Calculated properties

Within r2SCAN+rVV10, SiMe3F adsorbed on hydroxylated anatase TiO2(001), with 4.7 terminal OH per nm² (adsorbed as the whole molecule, 0.78 per square nanometre) (remark: the real surface's reconstruction is left out) is found to have a Bader charge on the adsorbate (net, positive for electron loss) of 0.02 e and an adsorption-induced vacuum level shift of -0.31 eV.
The reaction Si3H8(g) → SiH(SiH3)2* + H* (dissociative adsorption) at neighbouring atoms of two dimers in one row (bare Si and bare Si) on otherwise H-saturated Si(001)(2×1) (surface cell area 2.36 nm²) was studied in r2SCAN+rVV10 (remark: not checked against measurements), where its precursor-state adsorption energy before reaction (negative = bound) equals -0.47 eV and its reaction energy ΔE, separated reactants → product equals -2.78 eV.